DFT results

According to GGA-PBEsol, Zn4Te3O in P-43m has a shear modulus (Hill average) of 18.08 GPa, a Young's modulus (Hill average) of 49.50 GPa, a highest zone-centre vibration of the computed cell of 341.6 cm⁻¹, an energy of mixing from ZnTe and ZnO in the F-43m structure of 188.8 meV/atom, a Poisson's ratio (Hill average) of 0.369 and a longitudinal speed of sound in a polycrystal of 3.823 km/s.